{"formula": "Bi2CaSn (114)", "sg": "#122", "xc": "DFT-r2SCAN", "remark": "perhaps lowered by a distortion", "E_surf [J m-2]": 0.21}
{"formula": "HfB2O5", "sg": "P21/c", "case": "temperature: 300", "xc": "DFT-r2SCAN", "r2SCAN BTE lattice thermal conductivity along c at 300 K [W/(m·K)]": 13.66, "κ_lat/α_linear (r2SCAN, 300 K) [MW/m]": 3.00}
{"formula": "ScTi2Ru3", "sg": "P4/mmm", "xc": "DFT-PBEsol", "G [GPa]": 96, "tensile modulus [GPa]": 249}
{"formula": "Zr4TeS11", "sg": "Pm", "xc": "r2SCAN+rVV10", "net spin moment [μB/atom]": 0.00}
{"formula": "potassium triniobate (KNb3O8)", "sg": "#63", "xc": "r2SCAN+rVV10", "G [GPa]": 28, "tensile modulus [GPa]": 74}
{"formula": "Al6Ni5O14", "sg": "#10", "xc": "DFT-r2SCAN", "max. atomic moment [μB]": 1.57, "magnetization [T]": 0.00, "min(E_non-FM) − E_FM [meV per magnetic atom]": -154}
{"formula": "LaPb4Se6Tl", "sg": "#141", "case": "temperature: 600, bands: hse06, carriers: holes, doping: 19", "xc": "r2SCAN's bands fitted to HSE06's (with spin-orbit coupling)", "band gap used in the calculation (HSE06 with spin-orbit coupling) [eV]": 0.28}
{"formula": "Ca3IrO6", "sg": "#148", "xc": "r2SCAN with independent particles and HSE06's gap, where absorption reaches 1 per μm", "photon energy at α = 1 × 10⁴ cm⁻¹ [eV]": 2.31}
{"formula": "BeHg4Se5", "sg": "#82", "xc": "r2SCAN+rVV10", "average volume per atom [Å^3/atom]": 26.0}
{"formula": "dysprosium sesquisulfide (Dy2S3)", "sg": "#167", "xc": "DFT-r2SCAN", "crystal density [g cm⁻³]": 5.55, "signed distance to the hull of all other phases (positive above) [meV/atom]": 21, "lab value": "Dy2S3 (monoclinic, P21/m): density = 6.08 g/cm³ (298 K)"}
{"formula": "Al3Pd5", "sg": "#55", "xc": "DFT-r2SCAN", "G [GPa]": 53, "tensile modulus [GPa]": 145}
{"formula": "calcia (CaO)", "case": "temperature: 300, grain: 20", "xc": "DFT-r2SCAN", "r2SCAN BTE lattice thermal conductivity along c at 300 K [W/(m·K)]": 28.21, "lab value": "thermal conductivity = 14 W/(m K) (ceramic, pore-free)"}